Within r2SCAN+rVV10, (dimethylamino)trimethylsilane adsorbed on clean Pt(111) (coverage 0.94 per nm², intact) is found to have a d_min(N_ads-Pt_surf) of 2.24 angstrom, a largest Δd(Si-N) on adsorption of 0.113 angstrom, a largest Δd(C-N) on adsorption of 0.037 angstrom and a largest Δd(Si-C) on adsorption of -0.015 angstrom.